Computed values

compound & case & functional & remark & result \\
\hline
monolayer SiGeSeTe in the SnS structure (Si, Te above, Ge, Se below) & relaxed from a polar initial structure & r²SCAN & not checked against measurements; the polarization's branch is taken from another method; another form is lower than the polar one & in-plane 2D polarization 479 pC/m; effective charge of a metal atom over its polar displacement 5.5 e \\
SnS-type SiGeS$_{2}$ monolayer, SiS side up and GeS side down & relaxed from a polar initial structure & GGA-PBEsol & not checked against measurements; the polarization's branch is taken from another method; another form is lower than the polar one & in-plane 2D polarization 565 pC/m; effective charge of a metal atom over its polar displacement 4.4 e \\
an SnS-type monolayer of Pb2STe (Pb and S above, Pb and Te below) & relaxed from a polar start & HSE06 on r²SCAN+rVV10 geometries & not checked against measurements; another form is lower than the polar one & in-plane 2D polarization 179 pC/m; electrostatic potential step (vacuum above minus below) 0.265 V; effective charge of a metal atom over its polar displacement 4.0 e \\
monolayer PbSnSeTe in the SnS structure (Sn, Se above, Pb, Te below) & relaxed from a polar initial structure & PBEsol in Quantum ESPRESSO on VASP's geometries & not checked against measurements & in-plane 2D polarization 181 pC/m \\